With r2SCAN molecular dynamics, we obtain for one impact of a neutral 25 eV Ar atom on α-cristobalite SiO2(101) slab bearing 4.9 fluorine atoms per square nanometer (incident at 90° to the surface plane, undeflected path 0.67 Å from F and 1.21 Å from Si, respectively 0.9 Å above and 0.6 Å below the highest host atom, depth positive below that atom, target temperature 0 K) (remark: one trajectory, not a mean) a distance between the projectile and the closest atom at time 1.2 fs of 3.24 Å, a distance between the projectile and the closest atom at time 7.1 fs of 2.60 Å, a distance between the projectile and the closest atom at time 13 fs of 2.01 Å, a distance between the projectile and the closest atom at time 20.4 fs of 1.59 Å, a distance between the projectile and the closest atom at time 31.6 fs of 2.04 Å and a distance between the projectile and the closest atom at time 42.7 fs of 2.46 Å. With r2SCAN molecular dynamics, we obtain for one impact of a neutral 50 eV Ar atom on Br-passivated 2×1 Si(100) surface with each dimer atom capped by a single Br (incident at 30° from the normal, on a line that passes 1.79 Å from Br 2.1 Å above the top and 1.40 Å from Si at the top, slab at 0 K, depths below the host's highest atom, negative above it) (remark: one trajectory, not a mean) a distance between the projectile and the closest atom at time 0.8 fs of 3.87 Å, a distance between the projectile and the closest atom at time 5 fs of 3.30 Å, a distance between the projectile and the closest atom at time 9.2 fs of 2.78 Å, a distance between the projectile and the closest atom at time 13.4 fs of 2.33 Å, a distance between the projectile and the closest atom at time 17.7 fs of 2.02 Å and a distance between the projectile and the closest atom at time 22.2 fs of 1.98 Å. Calculations on one impact of a neutral 25 eV He atom on reconstructed, unterminated β-Si3N4(0001) slab (projectile launched perpendicular to the surface, aimed to miss nitrogen 0.8 Å deep by 1.78 Å and silicon 1.9 Å deep by 0.46 Å, 0 K substrate, depths taken from the highest host atom, negative above it) with r2SCAN molecular dynamics (remark: the pseudopotentials make the closest collision's repulsion too low; one trajectory, not a mean) yield a distance between the projectile and the closest atom at time 0.4 fs of 2.83 Å, a distance between the projectile and the closest atom at time 2.2 fs of 2.36 Å, a distance between the projectile and the closest atom at time 4.1 fs of 2.00 Å, a distance between the projectile and the closest atom at time 6 fs of 1.43 Å, a distance between the projectile and the closest atom at time 8.4 fs of 0.90 Å and a distance between the projectile and the closest atom at time 8.9 fs of 0.89 Å. With r2SCAN molecular dynamics, we obtain for one impact of a neutral 25 eV Ar atom on GaN(0001), with three Cl for every four top Ga atoms (incident along the normal, on a line that passes 1.42 Å from Cl 1.8 Å above the top and 0.16 Å from Ga 0.1 Å below the top, slab at 0 K, depths below the host's highest atom, negative above it) (remark: one trajectory, not a mean) a distance between the projectile and the closest atom at time 1.2 fs of 3.67 Å, a distance between the projectile and the closest atom at time 7.1 fs of 3.08 Å, a distance between the projectile and the closest atom at time 13 fs of 2.53 Å, a distance between the projectile and the closest atom at time 19.2 fs of 2.08 Å, a distance between the projectile and the closest atom at time 26.1 fs of 1.92 Å and a distance between the projectile and the closest atom at time 34 fs of 2.22 Å.